formula; space group; case; theory; remark; result
YMgB4; P6/mmm; 2 + 2 superlattice; GGA-PBEsol; -; formation energy from the elements -0.35 eV per atom
CsNaS; P-6m2; -; MS-B86bl; -; average electron effective mass 0.35 m_e
Sn₆SiO₈; F4̄3m; applied [110]–[001] shear of +3.38%; r2SCAN+D3(BJ)-ATM; -; average high-frequency dielectric constant 4.936
InGa3AlSb5; R3m; +2% biaxial strain in the (0001) plane; GGA-PBEsol; -; "elastic strain energy 7.556 meV/atom; mean in-plane stress σ∥ (positive = tensile) 1.933 GPa"
Hf₃InB; Pm3̄m; -; LDA; without LO-TO splitting; ω_max(Γ) 652 cm⁻¹
ordered In₀.₂₅Al₀.₇₅P₀.₅Sb₀.₅; Cm; applied [010]–[001] shear of +1.5%; r²SCAN; -; "elastic strain energy 0.641 meV/atom; shearing stress 0.527 GPa"
Sc₂GeSe₄; Fd3̄m; -; HSE; -; computed smallest valence-to-conduction band gap at the same k-point 1.361 eV
NbNiRhAl₃; I4/mmm; -; GGA-PBEsol; -; mean atomic volume 13.8 Å³ per atom
Cs₄ZnAsP; R3m; -; mBJ; -; average electron effective mass 0.39 m_e
SrPdAg4; P-6m2; -3% biaxial strain in the (10-10) plane, other dimensions held; r²SCAN; -; "average nearest-neighbour interatomic distance 2.796 Å; shortest center-to-vertex distance in the Sr coordination polyhedron 3.164 Å; largest Sr–ligand distance in the first coordination shell 3.568 Å"
TiTeHBr; R3m; on the lattice of ZrTeHBr; r2SCAN+D3(BJ); -; computed smallest valence-to-conduction band gap at the same k-point 1.319 eV
Ag₂RhCu; P4mm; -; GGA-PBEsol; -; lowest optical phonon frequency at Γ (imaginary shown as negative) 95.19 cm⁻¹
Bi2Se2IBr; Pm; -; LDA; -; "frequency of the highest optical mode at Γ in the computed cell 180.6 cm⁻¹; mixing energy relative to BiSeI and BiSeBr in the P21/m structure 0.097 meV/atom"
MoMn4; I4/m; -; GGA-PBEsol; -; bulk modulus B 261 GPa
ScCoZn; Imma; -; HSE; -; mean atomic volume 14.8 Å³ per atom
B3N2As; P3m1; -; GFN1-xTB (tight binding); -; computed band gap 0.80 eV